Computed values

| crystal | symmetry | method | partial DOS of Ga 4s states at EF per eV and Ga atom | partial DOS of Ga 4p states at EF per eV and Ga atom |
|---|---|---|---|---|
| Mg8Ga3 | P-1 | r²SCAN | 0.041 | 0.42 |